Computed values

crystal & space group & system & theory & remark & result \\
\hline
substitutional Pt on one Al site 2.9 Å below the Al-terminated NiAl(100) surface & - & - & r2SCAN+rVV10 on rescaled rev-vdW-DF2 geometries & the same calculation in rev-vdW-DF2 missed its lab check on pure metals & segregation energy (from the like site 5.7 Å deep, negative if this site is favored) -0.60 eV \\
Si$_{2}$Ti & No. 70 & Ge substituting for Ti at the (001) stacking fault, R = 1/4[110], b < a < c setting & PBEsol on r2SCAN geometries & not checked against measurements & segregation energy (on the site near the fault that is lowest in r2SCAN, but not in this method, negative if bound) -0.260 eV \\